First-principles data

At the r2SCAN level, Hf3Zr5S4 [Cm] shows an average distance from Zr to its 3 nearest neighbors of 2.593 angstrom and an average distance from Hf to its 3 nearest neighbors of 2.584 angstrom.